First-principles data

[DFT-PBEsol] ordered PbS0.125Te0.875 in P-1, neutral tellurium on the lead site (site 4 of 4), 32-atom cell, μi = μi(pure element): formation energy = 1.7 eV
[DFT-HSE06] MgCd3TeSe3 in R3m: density = 5.048 g/cm³, mean distance to the nearest neighbour = 2.643 Å, lattice constant a = 8.768 Å, lattice constant c = 10.76 Å, mean distance from Te to its 4 nearest neighbours = 2.784 Å, mean distance from Se to its 4 nearest neighbours = 2.656 Å
[DFT-PBEsol] (100)-oriented V3Ga2 surface in P4/mbm, 13.0 Å thin film: surface energy = 2.6 J/m²
[r2SCAN+D3(BJ)] (010)-oriented VMo2 surface in Cmcm, 19.5 Å thin film (remark: doubtful: the k-mesh, or the interpolation on it, may be too coarse): density of states within about 0.2 eV of the Fermi level = 0.618 states/eV per atom
[DFT-r2SCAN] RuAl2 in I4/mmm, substitutional vanadium on the aluminum site, 1 in every 18 substituted (remark: doubtful: the moment doesn't fit the electron count, so bands are partly filled on this k-mesh): net spin moment of the cell = 2.405 μB, largest spin moment on one atom = 1.806 μB
[revPBE0] ScAlNb2O8 in Cm: calculated widest gap near the Fermi level = 5.634 eV, calculated gap between filled and empty levels = 5.634 eV
[DFT-r2SCAN] Y2Sc2Ge2N in I4/mmm: lattice constant a = 4.298 Å, lattice constant c = 15.13 Å, density = 5.073 g/cm³, mean distance to the nearest neighbour = 2.488 Å, shortest distance between two atoms = 2.149 Å
[DFT-PBEsol] CaCuZnAl in R3m, neutral copper vacancy defect, 32-atom host supercell: density of states within about 0.4 eV of the Fermi level = 0.435 states/eV per atom
[r2SCAN+rVV10] Ta3Nb4Fe in P4/mmm, neutral iron vacancy defect, 32-atom host supercell (remark: doubtful): net spin moment of the cell = 2.275 μB
[MACE-MPA-0 (machine-learned potential)] (110)-oriented KNaZnO2 surface in C2/c, 9.7 Å thin film: surface energy = 0.5 J/m²
[r2SCAN+rVV10] Ni5As in C2/m, (110) surface, 12.2 Å film: density of states within about 0.2 eV of the Fermi level = 1.327 states/eV per atom
[DFT-r2SCAN] TiMoGe4 in C2/m, neutral Mo vacancy, 36-atom cell: density of states within about 0.4 eV of the Fermi level = 0.456 states/eV per atom